Calculated properties

Compound, Space group, System, Functional, "Closest carbon–calcium distance, charge state -3 [angstrom]", "off-center distance of the C dopant, charge state -3 [angstrom]"
CaF2, Fm-3m, C on F's site, DD-RSH-CAM, 2.20, 0.00